formula, space group, system, functional, remark, result
Rh₃Al₄, R3̄m, -, vdW-DF3-opt1, doubtful: it includes the strain energy of another functional's geometry, formation energy from the elements -0.9 eV/atom
Al₂Ge₂O₇, Fd3̄m, -, MACE-MPA-0 (machine-learned potential), -, Hill shear modulus 82.49 GPa; Young's modulus (Voigt–Reuss–Hill average) 219.6 GPa; elastic constant C11 500.3 GPa; elastic constant C12 75.19 GPa; elastic constant C44 38.30 GPa; highest zone-center phonon frequency of the computed cell 868.5 cm^-1
Zn₂Si, Fm3̄m, -, PBEsol, -, K0 83 GPa
La₂In, Pnma, "(001) face, 9.8 Å thin film", r2SCAN, doubtful: it includes the strain energy of another functional's geometry, surface energy 0.9 J m⁻²
Sm₂Mo₂C₃, C2/m, "(110) face, 9.8 Å thin film", PBEsol, -, net spin moment 1.7 μB/atom
PdAu₃, Pmm2, "neutral vacant gold site (Vac_Au) (site 3 of 3), supercell of 32 atoms", r2SCAN, -, average DOS within approximately ±0.4 eV of the Fermi level 0.357 states/eV per atom
NaCrSe₂, R3m, "(112̄0) face, 5.6 Å thin film", PBEsol, -, surface energy 0.7 J m⁻²
Sb₃AsS₆, -, "selenium dopant on a sulfur site (Se_S) (site 4 of 6) in a sheet, substitution level 1/18", PBEsol, -, cell length a 3.749 angstrom; b-axis lattice constant 9.937 angstrom; distance between the outermost atomic planes 5.337 angstrom; mean separation between the doped site and its nearest neighbour (NN) 2.586 angstrom; per-atom area change ΔA/A0 0.084 %